DFT results

Cd2OS [I-42d, no. 122]
functional: r2SCAN
remark: without LO-TO splitting
highest Γ-point phonon frequency: 436 cm⁻¹

Co3Pt5 [Cmmm, no. 65]
functional: r2SCAN
remark: without LO-TO splitting
highest Γ-point phonon frequency: 224 cm⁻¹